DFT results

nitrided SiO2/4H-SiC (polar faces), C atom (bonded to 2 H at 1.08 to 1.10 Å and 2 Si at 1.96 to 1.99 Å; bonded to the added H; 0.7 Å into the amorphous SiO2 from the interface at the Si face (0001) of 4H-SiC) at interstitial H (charge +1; 1.1 Å into the amorphous SiO2 from the interface at the Si face (0001) of 4H-SiC) in a stack
functional: HSE06
remark: one small model of the interface
ground-state intrinsic atomic orbital (IAO) charge on the carbon atom: -0.81 e